Calculated properties

## Y<sub>4</sub>NiTe<sub>2</sub>Se (P2/m, monoclinic)
r2SCAN+rVV10 results
Y 4d electron count per atom (filled states): 2.1
Y 4d-band center vs. E<sub>F</sub> (occupied states): -2.64 eV
Ni 3d electron count per atom (filled states): 8.8
Ni 3d-band center vs. E<sub>F</sub> (occupied states): -1.95 eV
Te 5s electron count per atom (filled states): 1.6
Te 5s-band center vs. E<sub>F</sub> (occupied states): -12.19 eV

## Pu3PN3 (R-3)
r²SCAN results
hole effective density of states (Nv) at 300 K: 9.5e+19 per cm³
separation of the two highest valence bands in the VBM spin channel: 0.09 eV
splitting between the highest spin-up and highest spin-down valence states: 0.71 eV

## BaAu<sub>2</sub>Sn<sub>2</sub> (P4/nmm, tetragonal)
r²SCAN results
energy width ΔE of the hyperbolic window: 0.00 eV
avg. Im ε<sub>inter</sub> for λ from 800 to 2500 nm: 25

## Ag<sub>3</sub>IrF<sub>8</sub> (C2, monoclinic)
r²SCAN results
cell volume per atom: 14.8 A^3/atom